| Formula | Functional | log10 of the exposure required to coat the hole, in Pa·s | Base-10 logarithm of the coverage fraction on the slower surface |
|---|---|---|---|
| B(CHMe2)Cl₂ reacting at 100 °C | B3LYP-D3(BJ) saddle energies with OrbMol vibrations in transition-state theory and a hole-coating simulation | 1.31 | -3.41 |